Computed values

- Cu3Ni2 (C2/m): SevenNet-l3i5 (machine-learned potential) lowest optical phonon at the zone centre (negative if imaginary) 53.25 cm⁻¹